Compound, Symmetry, Method, Im ε_inter at ħω = 3 eV, Im ε_inter at ħω = 5 eV
SrPd3Rh4O12, Im-3, r²SCAN, 9.2, 7.0